Simulation summary

A surface Ta atom (bonded to 5 N, and to Cl of the adsorbate; 0.6 Å below the adsorbate-free surface's top heavy atom) beside intact adsorbed AlMe2Cl on distorted cubic TaN(100) without adsorbates (coverage 0.65 per nm²) was studied in r2SCAN+rVV10 (remark: the thin slab distorts; the surface is metastable, as it has a lower form), where its shortest Ta–N bond equals 2.22 Å, its largest bond length d(Ta–N) equals 2.33 Å and its bond length between surface Ta and adsorbate Cl equals 2.61 Å.